Compound; Space group; System; Theory; Remark; Result
the reaction Hdmap* → dmap* + H* on Ni/Si-terminated NiSi(111); -; Hdmap: 1-dimethylamino-2-propanol, dmap: 1-dimethylamino-2-propoxide; optB88-vdW//rev-vdW-DF2; the same calculation in rev-vdW-DF2 missed its lab check; "activation barrier relative to the adsorbed reactant 0.42 eV; transition-state energy referenced to the vapour-phase reactant -0.98 eV"
disilicon dinitride oxide; No. 36; Ru_Si; DFT (r2SCAN); -; "net atomic charge of Ru from Bader analysis, defect charge state +1 1.67 e; net atomic charge of Ru from Bader analysis, defect charge state 0 1.48 e; net atomic charge of Ru from Bader analysis, defect charge state -1 1.26 e; net atomic charge of Ru from Bader analysis, defect charge state -3 0.45 e; net atomic charge of Ru from Bader analysis, defect charge state -4 0.19 e"
gaseous IrOF3; -; name: trifluorooxoiridium; B2GP-PLYP-D3(BJ)//ωB97X-D3(BJ); not checked against measurements; "adiabatic IE 11.63 eV; vertical electron affinity (VEA) 3.11 eV"
the gas-phase dissociative ionization e⁻ + ZrHF3 → ZrHF2⁺ + F + 2 e⁻; -; -; CCSD(T)//ωB97X-D3(BJ); not checked against measurements; thermochemical threshold at 0 K 14.60 eV
polar orthorhombic (Pca21) HfO2 with Al on 6.25% of the cation sites and F on 3.12% of the anion sites; -; stress-free, one quasi-random Hf30Al2O62F2 cell; r2SCAN+rVV10; not checked against measurements; "a 5.238 Å; lattice constant b 4.999 Å; c-axis lattice parameter 5.034 Å"
InGaZnO₄ (amorphous, quench rate = 270 K/ps); -; O atom (bonded to 1 In, 1 Ga and 1 Zn at 1.81 to 2.08 Å), defect-free, melt-quenched sample 6; DFT (r2SCAN); "such values missed their lab check; a learned potential made the glass"; "C_Q(¹⁷O) 4.95 MHz; η (EFG) 0.15"
CH₄ on the 2×1 reconstructed Si(100) surface terminated by one H per dimer atom; -; molecularly adsorbed at 0.85 per nm²; RPA@PBEsol//r2SCAN+rVV10; not checked against measurements; E_slab+ads − E_slab − E_ads,free -0.09 eV
C in place of one Al atom 4.2 Å below the Al/Ru-terminated RuAl(110) surface; -; C relaxes off the site; BEEF-vdW on rescaled rev-vdW-DF2 geometries; the same calculation in rev-vdW-DF2 missed its lab check on pure metals; substitutional defect formation energy (μ_C from gaseous CH₄ minus 2 H₂, μ_Al from bulk solid Al) 4.95 eV
a-SiO₂ with an OH site density of 4.1 sites/nm²; -; "reaction O-H* + SiH(NMe2)3 → O-SiH(NMe2)2* + HNMe2 (SiH(NMe2)3 = tris(dimethylamino)silane) at a full inhibitor layer of (dimethylamino)trimethylsilane (bound by SiMe3(NMe2) + H* → SiC3H9* + C2H7N; 2.8 per nm²), less one molecule per cell,, cell footprint 1.45 nm²"; HSE06-D3(BJ)//r2SCAN+rVV10; "not checked against measurements; one patch of a glass that a learned potential made; the slab has a lower form"; ΔE_r for non-interacting reactants going to non-interacting products -0.93 eV
La,Gd-codoped m-HfO₂ (P21/c), 6.25% La and 6.25% Gd per cation site, compensating V_O on 3.12% of O sites; -; relaxed lattice parameters and positions (zero stress), one Hf₂₈La₂Gd₂O₆₂ SQS, no configurational averaging; DFT (r2SCAN); not checked against measurements; relative energy (polar Pca2_1 phase = 0) -24.7 meV per formula unit
bare W(110); -; "reaction BuPO3H2 → O2P(OH)Bu* + H* (by O-H scission; BuPO3H2 = butylphosphonic acid), 1.13 nm² cell, gas at 10 Pa"; transition-state theory on rev-vdW-DF2//r2SCAN+rVV10; this method missed its lab check on sticking probabilities; "log10 of the rate constant from the adsorbed state in s⁻¹ at 250 °C 12.8; log10(k_−1/s⁻¹) for the reverse step at 250 °C -3.3; log10 of the reactive sticking probability at 250 °C 0.0"
single Ru atom adsorbed on a pseudomorphic Cu bilayer on Rh(111); -; -; DFT-PBEsol; "not checked against measurements; the added element's arrangement is assumed"; adatom–surface atom exchange barrier, E_ex 0.232 eV